{"formula": "Zn2HfO4", "sg": "C2/m", "xc": "r2SCAN", "modulus of rigidity (G) [GPa]": 48.6, "modulus of elasticity [GPa]": 127, "Poisson's ratio (μ)": 0.31, "density [g/cc]": 6.96, "bulk modulus under hydrostatic loading [GPa]": 81.7, "universal elastic anisotropy (AU)": 2.8}
{"formula": "cubic Fr2NaLaCl6", "sg": "#225", "xc": "r2SCAN+rVV10", "formation energy from the elements [eV per atom]": -2.51}